DFT results

Q: What does r²SCAN+rVV10 give for Ba1 O8 Te3 in P4$_{2}$/m?
A: The formation energy from the elements is -1.61 eV atom⁻¹.

Task: estimate the DFT-r2SCAN result for Al1 C2 Cr2 Ti1 in P6$_{3}$/mmc.
Answer: formation energy from the elements -0.43 eV atom⁻¹